We ran rVV10 on copper(I) telluride in P4/nmm, #129 and found that its ΔEf is 0.10 eV per atom. In the lab, Cu2Te (hexagonal, P6/mmm) shows a formation enthalpy of -41.8 kJ/mol, or -0.144 eV/atom (298 K).